| crystal | system | method | remark | work function of the bare surface [eV] |
|---|---|---|---|---|
| clean Mo(110) single-crystal surface | ordered monolayer of the carboxylic acid C5H10O2 (R-COOH → RCOO* + ½ H2, R = butyl), coverage 4.09 molecules nm⁻², 2 per surface cell | optB88-vdW on rev-vdW-DF2 geometries | not checked against measurements; noisy by about 0.05 eV | 4.85 |
| bare Cu(100) | ordered monolayer of the thiol C10H5F17S (R-SH → RS* + ½ H2, R = 1H,1H,2H,2H-perfluorodecyl), 3.16 molecules per nm², 1 per cell | optB88-vdW on rev-vdW-DF2 geometries | not checked against measurements; noisy by about 0.05 eV | 4.85 |
| bare TiN(100) | ordered monolayer of the thiol C6H6S (R-SH → RS* + ½ H2, R = phenyl), 3.2 molecules per nm², 2 per cell | optB88-vdW on rev-vdW-DF2 geometries | not checked against measurements; noisy by about 0.05 eV | 3.19 |
| clean Ru(0001) single-crystal surface | ordered monolayer of the amine C12H27N (R-NH2 → RNH2*, R = dodecyl), coverage 3.97 molecules nm⁻², 1 per surface cell | optB88-vdW on rev-vdW-DF2 geometries | not checked against measurements; noisy by about 0.05 eV | 5.32 |
| clean Au(111) single-crystal surface | ordered monolayer of the carboxylic acid C5H10O2 (R-COOH → RCOO* + ½ H2, R = butyl), coverage 4.58 molecules nm⁻², 1 per surface cell | optB88-vdW on rev-vdW-DF2 geometries | not checked against measurements; noisy by about 0.05 eV; without the herringbone reconstruction | 5.46 |